Calculations on an In atom (bonded to 6 O; 2.34 Å from the defect) at an O vacancy (charge 0; the missing O was bonded to 1 In and 2 Ga; nearest metals Ga at 1.5 Å, Ga at 1.7 Å, In at 2.3 Å, In at 3.5 Å and In at 3.6 Å) in amorphous In-Ga-O with In:Ga = 1:1 with DFT-r2SCAN (remark: such values missed their lab check, which had only other elements; a learned potential made the glass) yield a quadrupole coupling constant C_Q of ¹¹⁵In of 331 MHz and a quadrupolar asymmetry parameter ηQ of 0.43.
With DFT-r2SCAN, we obtain for an In atom (bonded to 6 O at 2.10 to 2.35 Å) in amorphous phase of In-Ga-Zn-O with 3:1:1 cation stoichiometry (quenched sample no. 8, free of defects) (remark: such values missed their lab check, which had only other elements; a learned potential made the glass) a quadrupole coupling constant C_Q of ¹¹⁵In of -197 MHz and a quadrupolar asymmetry parameter ηQ of 0.69.
Calculations on an In atom (bonded to 5 O; 3.56 Å from the defect) at an O vacancy (charge +2; the missing O was bonded to 2 In and 2 Zn; nearest metals Zn at 2.2 Å, In at 2.3 Å, In at 2.5 Å, Zn at 2.5 Å and In at 3.4 Å) in amorphous phase of In-Ga-Zn-O with 10:1:1 cation stoichiometry with LAK on r²SCAN geometries (remark: such values missed their lab check, which had only other elements; a learned potential made the glass) yield a quadrupole coupling constant C_Q of ¹¹⁵In of -112 MHz.
Calculations on an In atom (bonded to 5 O; to 6 O without the defect; 2.41 Å from the defect) at an O vacancy holding one H (charge +1; as H on metal; the missing O was bonded to 3 In and 1 Zn; nearest metals In at 2.3 Å, In at 2.4 Å, In at 2.4 Å, Zn at 2.7 Å and In at 2.9 Å) in amorphous In-Zn oxide (In:Zn = 2:1) with DFT-r2SCAN (remark: such values missed their lab check, which had only other elements; a learned potential made the glass; the structure isn't a minimum in HSE06; includes a lasting rearrangement of the glass) yield a quadrupole coupling constant C_Q of ¹¹⁵In of -175 MHz and a quadrupolar asymmetry parameter ηQ of 0.48.
Calculations on an In atom (bonded to 5 O at 2.10 to 2.30 Å) in amorphous In-Zn oxide (In:Zn = 5:1) (defect-free, quenched sample 7) with DFT-r2SCAN (remark: such values missed their lab check, which had only other elements; a learned potential made the glass) yield a quadrupole coupling constant C_Q of ¹¹⁵In of 181 MHz and a quadrupolar asymmetry parameter ηQ of 0.48.
With HSE06 on r²SCAN geometries, we obtain for an In atom (bonded to 5 O at 2.07 to 2.33 Å) in amorphous phase of In-Ga-Zn-O with 2:3:1 cation stoichiometry (quenched sample no. 4, free of defects) (remark: such values missed their lab check, which had only other elements; a learned potential made the glass) a quadrupole coupling constant C_Q of ¹¹⁵In of 224 MHz.
Calculations on an In atom (with a share of the trapped electrons; neighbours O at 2.16, 2.17 and 2.19 Å; nearest metal Zn at 2.62 Å; 4.66 Å from the defect) at interstitial H (charge -1; as a hydroxyl; nearest metals Zn at 2.1 Å, Zn at 2.3 Å, Zn at 2.4 Å, In at 2.5 Å and In at 2.7 Å) in amorphous phase of In-Ga-Zn-O with 2:1:3 cation stoichiometry with HSE06 on r²SCAN geometries (remark: such values missed their lab check, which had only other elements; a learned potential made the glass; the structure isn't a minimum in HSE06; metals trap two of the electrons, and in HSE06 such forms are almost never as stable as charge +1; includes a lasting rearrangement of the glass) yield a quadrupole coupling constant C_Q of ¹¹⁵In of -325 MHz and a quadrupolar asymmetry parameter ηQ of 0.35.
Calculations on an In atom (with a share of the trapped electrons; neighbours O at 2.05, 2.25 and 2.35 Å; H at 2.23 Å; nearest metal In at 2.91 Å; 1.71 Å from the defect) at an O vacancy with one H 2.6 Å away (charge -1; as H on metal; the missing O was bonded to 3 In and 1 Ga; the metals nearest to the vacant site are In at 1.7 Å, Ga at 2.2 Å, In at 2.2 Å, Ga at 2.5 Å and Ga at 3.5 Å) in amorphous In-Ga-O with In:Ga = 2:1 with HSE06 on r²SCAN geometries (remark: such values missed their lab check, which had only other elements; a learned potential made the glass; metals trap two of the electrons, and in HSE06 such forms are almost never as stable as charge +1) yield a quadrupole coupling constant C_Q of ¹¹⁵In of -461 MHz and a quadrupolar asymmetry parameter ηQ of 0.77.
Calculations on an In atom (bonded to 5 O at 2.06 to 2.40 Å) in amorphous phase of In-Ga-Zn-O with 3:2:1 cation stoichiometry (quenched sample no. 6, free of defects) with DFT-r2SCAN (remark: such values missed their lab check, which had only other elements; a learned potential made the glass) yield a quadrupole coupling constant C_Q of ¹¹⁵In of 138 MHz and a quadrupolar asymmetry parameter ηQ of 0.82.
With DFT-r2SCAN, we obtain for an In atom (bonded to 5 O; 3.99 Å from the defect) at an O vacancy holding two H (charge 0; as two H on metals; the missing O was bonded to 4 Zn; nearest metals Zn at 1.9 Å, Zn at 1.9 Å, Zn at 1.9 Å, Zn at 2.2 Å and Ga at 3.5 Å) in amorphous phase of In-Ga-Zn-O with 5:1:6 cation stoichiometry (remark: such values missed their lab check, which had only other elements; a learned potential made the glass) a quadrupole coupling constant C_Q of ¹¹⁵In of 201 MHz and a quadrupolar asymmetry parameter ηQ of 0.79.
With DFT-r2SCAN, we obtain for an In atom (bonded to 4 O and 1 H; to 5 O without the defect; 1.86 Å from the defect) at interstitial H (charge -1; as H on metal; nearest metals Zn at 1.6 Å, In at 1.9 Å, Ga at 2.8 Å, In at 2.9 Å and Ga at 3.0 Å) in amorphous phase of In-Ga-Zn-O with 4:1:1 cation stoichiometry (remark: such values missed their lab check, which had only other elements; a learned potential made the glass; usually not the lowest form at this charge; includes a lasting rearrangement of the glass) a quadrupole coupling constant C_Q of ¹¹⁵In of -300 MHz and a quadrupolar asymmetry parameter ηQ of 0.12.
With DFT-r2SCAN, we obtain for an In atom (bonded to 6 O; 3.82 Å from the defect) at an O vacancy (charge 0; the missing O was bonded to 1 In and 2 Ga; nearest metals In at 1.7 Å, Ga at 1.8 Å, Ga at 2.8 Å, Ga at 3.1 Å and In at 3.3 Å) in amorphous In-Ga-O with In:Ga = 1:2 (remark: such values missed their lab check, which had only other elements; a learned potential made the glass; includes a lasting rearrangement of the glass) a quadrupole coupling constant C_Q of ¹¹⁵In of -301 MHz and a quadrupolar asymmetry parameter ηQ of 0.58.
With LAK on r²SCAN geometries, we obtain for an In atom (bonded to 5 O; 3.08 Å from the defect) at interstitial H (charge -1; as a hydroxyl; nearest metals Zn at 2.4 Å, Zn at 2.5 Å, Zn at 2.8 Å, Zn at 2.8 Å and Zn at 2.8 Å) in amorphous In-Zn-O with In:Zn = 1:1 (remark: such values missed their lab check, which had only other elements; a learned potential made the glass; it may ionize in a larger cell; metals trap two of the electrons, and in HSE06 such forms are almost never as stable as charge +1) a quadrupole coupling constant C_Q of ¹¹⁵In of -174 MHz.
With LAK on r²SCAN geometries, we obtain for an In atom (bonded to 6 O; 2.61 Å from the defect) at interstitial H (charge +1; as a hydroxyl; nearest metals Ga at 2.4 Å, In at 2.6 Å, In at 2.7 Å, In at 2.9 Å and In at 3.1 Å) in amorphous In-Ga-O with In:Ga = 3:1 (remark: such values missed their lab check, which had only other elements; a learned potential made the glass) a quadrupole coupling constant C_Q of ¹¹⁵In of 71 MHz.
Calculations on an In atom (bonded to 6 O at 2.07 to 2.34 Å) in glassy In₂O₃ (quenched sample no. 6, free of defects) with HSE06 on r²SCAN geometries (remark: such values missed their lab check, which had only other elements; a learned potential made the glass) yield a quadrupole coupling constant C_Q of ¹¹⁵In of 193 MHz.